DFT results

bare Ir(111) slab, surface Ir atom (bonded to 9 Ir, and to I of the adsorbate; level with the adsorbate-free surface's top heavy atom; one of 5 alike) beside intact adsorbed TiI4, coverage 0.98 per nm² / PBEsol ΔSCF on r2SCAN+rVV10 geometries (remark: its lab check passed, but had no case like this; partly dissociated, with a bond stretched by over 18%; at best metastable, as a reacted form is lower) / Ir 4f7/2 BE (vs. E_F, one-point calibration to experiment): 60.48 eV / Ir 4f7/2 BE shift from the substrate signal: -0.32 eV